DFT results

- AgGa2Se4 [P-42m]: r²SCAN+rVV10 11 component of the elastic stiffness tensor in Voigt notation 61.0 GPa, 12 component of the elastic stiffness tensor in Voigt notation 48.9 GPa, 13 component of the elastic stiffness tensor in Voigt notation 28.5 GPa, 33 component of the elastic stiffness tensor in Voigt notation 57.5 GPa, 44 component of the elastic stiffness tensor in Voigt notation 14.3 GPa, 66 component of the elastic stiffness tensor in Voigt notation 22.3 GPa
- CuInF5 [C2/c]: r²SCAN 46 component of the elastic stiffness tensor in Voigt notation -7.7 GPa
- LiPdPaTe₃ [#11]: r²SCAN+rVV10 11 component of the elastic stiffness tensor in Voigt notation 45.8 GPa, 12 component of the elastic stiffness tensor in Voigt notation 23.4 GPa, 13 component of the elastic stiffness tensor in Voigt notation 23.1 GPa, 22 component of the elastic stiffness tensor in Voigt notation 106 GPa, 23 component of the elastic stiffness tensor in Voigt notation 26.6 GPa, 33 component of the elastic stiffness tensor in Voigt notation 43.8 GPa
- AlNb₄Te₄Se₄ [#216]: r²SCAN+rVV10 11 component of the elastic stiffness tensor in Voigt notation 90.5 GPa, 12 component of the elastic stiffness tensor in Voigt notation 45.6 GPa, 44 component of the elastic stiffness tensor in Voigt notation 23.7 GPa
- BaCaCuS₃ [#12]: r²SCAN 46 component of the elastic stiffness tensor in Voigt notation 2.1 GPa
- cubic zirconium oxysulfide: r²SCAN 11 component of the elastic stiffness tensor in Voigt notation 217 GPa, 12 component of the elastic stiffness tensor in Voigt notation 106 GPa, 44 component of the elastic stiffness tensor in Voigt notation 60.4 GPa
- Sr₄O₃F₂ [#12]: r²SCAN 11 component of the elastic stiffness tensor in Voigt notation 113 GPa, 12 component of the elastic stiffness tensor in Voigt notation 40.3 GPa, 13 component of the elastic stiffness tensor in Voigt notation 48.7 GPa, 22 component of the elastic stiffness tensor in Voigt notation 138 GPa, 23 component of the elastic stiffness tensor in Voigt notation 36.4 GPa, 33 component of the elastic stiffness tensor in Voigt notation 114 GPa
- MnCoB₂ [#31]: r²SCAN 44 component of the elastic stiffness tensor in Voigt notation 163 GPa, 55 component of the elastic stiffness tensor in Voigt notation 209 GPa, 66 component of the elastic stiffness tensor in Voigt notation 199 GPa
- SrHf₇O₁₅ [#2]: r²SCAN 24 component of the elastic stiffness tensor in Voigt notation 1.8 GPa, 25 component of the elastic stiffness tensor in Voigt notation -4.9 GPa, 26 component of the elastic stiffness tensor in Voigt notation 4.1 GPa, 34 component of the elastic stiffness tensor in Voigt notation 0.0 GPa, 35 component of the elastic stiffness tensor in Voigt notation -10.2 GPa, 36 component of the elastic stiffness tensor in Voigt notation 5.6 GPa
- FeCoRh₄Ga₂ [#123]: r²SCAN 11 component of the elastic stiffness tensor in Voigt notation 369 GPa, 12 component of the elastic stiffness tensor in Voigt notation 124 GPa, 13 component of the elastic stiffness tensor in Voigt notation 164 GPa, 33 component of the elastic stiffness tensor in Voigt notation 326 GPa, 44 component of the elastic stiffness tensor in Voigt notation 121 GPa, 66 component of the elastic stiffness tensor in Voigt notation 80.5 GPa
- ZrCu3Al2 [P6/mmm]: r²SCAN 11 component of the elastic stiffness tensor in Voigt notation 237 GPa, 12 component of the elastic stiffness tensor in Voigt notation 88.5 GPa, 13 component of the elastic stiffness tensor in Voigt notation 71.0 GPa, 33 component of the elastic stiffness tensor in Voigt notation 275 GPa, 44 component of the elastic stiffness tensor in Voigt notation 85.0 GPa
- RuGa2Al6 [P-62m]: r²SCAN 11 component of the elastic stiffness tensor in Voigt notation 206 GPa, 12 component of the elastic stiffness tensor in Voigt notation 77.9 GPa, 13 component of the elastic stiffness tensor in Voigt notation 56.2 GPa, 33 component of the elastic stiffness tensor in Voigt notation 136 GPa, 44 component of the elastic stiffness tensor in Voigt notation 48.9 GPa
- Y4PS3 [Cmmm]: r²SCAN 44 component of the elastic stiffness tensor in Voigt notation 39.0 GPa, 55 component of the elastic stiffness tensor in Voigt notation 98.9 GPa, 66 component of the elastic stiffness tensor in Voigt notation 37.8 GPa
- KAg₂FeV₂O₈ [#147]: r²SCAN+U 11 component of the elastic stiffness tensor in Voigt notation 168 GPa, 12 component of the elastic stiffness tensor in Voigt notation 85.8 GPa, 13 component of the elastic stiffness tensor in Voigt notation 65.8 GPa, 33 component of the elastic stiffness tensor in Voigt notation 94.7 GPa, 44 component of the elastic stiffness tensor in Voigt notation 26.5 GPa, 14 component of the elastic stiffness tensor in Voigt notation -6.8 GPa
- Ca2AgSn2 [C2/m]: r²SCAN 46 component of the elastic stiffness tensor in Voigt notation 4.1 GPa
- BaNiSi [#62]: r²SCAN 44 component of the elastic stiffness tensor in Voigt notation 25.1 GPa, 55 component of the elastic stiffness tensor in Voigt notation 22.9 GPa, 66 component of the elastic stiffness tensor in Voigt notation 9.2 GPa
- Pt₂InGe₂ [#12]: r²SCAN 44 component of the elastic stiffness tensor in Voigt notation 35.8 GPa, 55 component of the elastic stiffness tensor in Voigt notation 39.4 GPa, 66 component of the elastic stiffness tensor in Voigt notation 39.9 GPa, 15 component of the elastic stiffness tensor in Voigt notation -4.7 GPa, 25 component of the elastic stiffness tensor in Voigt notation -9.3 GPa, 35 component of the elastic stiffness tensor in Voigt notation -17.5 GPa
- CaNiPd [#74]: r²SCAN 11 component of the elastic stiffness tensor in Voigt notation 163 GPa, 12 component of the elastic stiffness tensor in Voigt notation 63.6 GPa, 13 component of the elastic stiffness tensor in Voigt notation 83.8 GPa, 22 component of the elastic stiffness tensor in Voigt notation 173 GPa, 23 component of the elastic stiffness tensor in Voigt notation 76.3 GPa, 33 component of the elastic stiffness tensor in Voigt notation 145 GPa
- TaRuIrGa [#119]: r²SCAN 11 component of the elastic stiffness tensor in Voigt notation 366 GPa, 12 component of the elastic stiffness tensor in Voigt notation 219 GPa, 13 component of the elastic stiffness tensor in Voigt notation 207 GPa, 33 component of the elastic stiffness tensor in Voigt notation 401 GPa, 44 component of the elastic stiffness tensor in Voigt notation 118 GPa, 66 component of the elastic stiffness tensor in Voigt notation 176 GPa
- BaErAgS₃ [#12]: r²SCAN 11 component of the elastic stiffness tensor in Voigt notation 106 GPa, 12 component of the elastic stiffness tensor in Voigt notation 35.0 GPa, 13 component of the elastic stiffness tensor in Voigt notation 41.1 GPa, 22 component of the elastic stiffness tensor in Voigt notation 112 GPa, 23 component of the elastic stiffness tensor in Voigt notation 45.5 GPa, 33 component of the elastic stiffness tensor in Voigt notation 103 GPa
- FeGe₄P₄ [#1]: r²SCAN 24 component of the elastic stiffness tensor in Voigt notation 27.3 GPa, 25 component of the elastic stiffness tensor in Voigt notation -10.5 GPa, 26 component of the elastic stiffness tensor in Voigt notation -4.1 GPa, 34 component of the elastic stiffness tensor in Voigt notation -10.9 GPa, 35 component of the elastic stiffness tensor in Voigt notation 8.2 GPa, 36 component of the elastic stiffness tensor in Voigt notation 0.9 GPa
- La₂Au₂Al [#12]: r²SCAN 44 component of the elastic stiffness tensor in Voigt notation 17.9 GPa, 55 component of the elastic stiffness tensor in Voigt notation 18.0 GPa, 66 component of the elastic stiffness tensor in Voigt notation 15.6 GPa, 15 component of the elastic stiffness tensor in Voigt notation -4.1 GPa, 25 component of the elastic stiffness tensor in Voigt notation 1.9 GPa, 35 component of the elastic stiffness tensor in Voigt notation -5.3 GPa
- La₂Pd₄CuGa₃ [#115]: r²SCAN 11 component of the elastic stiffness tensor in Voigt notation 131 GPa, 12 component of the elastic stiffness tensor in Voigt notation 81.8 GPa, 13 component of the elastic stiffness tensor in Voigt notation 104 GPa, 33 component of the elastic stiffness tensor in Voigt notation 131 GPa, 44 component of the elastic stiffness tensor in Voigt notation 26.7 GPa, 66 component of the elastic stiffness tensor in Voigt notation 7.2 GPa
- Pd6PtBi2 [C2/m]: r²SCAN 11 component of the elastic stiffness tensor in Voigt notation 185 GPa, 12 component of the elastic stiffness tensor in Voigt notation 137 GPa, 13 component of the elastic stiffness tensor in Voigt notation 125 GPa, 22 component of the elastic stiffness tensor in Voigt notation 177 GPa, 23 component of the elastic stiffness tensor in Voigt notation 128 GPa, 33 component of the elastic stiffness tensor in Voigt notation 189 GPa